Sr2CoPt3Si4 (P-4m2, no. 115)
functional: r²SCAN+rVV10
average DOS within approximately ±0.2 eV of the Fermi level: 0.415 states/eV per atom
spin polarisation of the electronic states near the Fermi level: 0.06 %
largest local magnetic moment (spin contribution): 1.211 μ_B

Ti3VCN (Amm2, no. 38)
functional: vdW-DF2
average DOS within approximately ±0.2 eV of the Fermi level: 0.510 states/eV per atom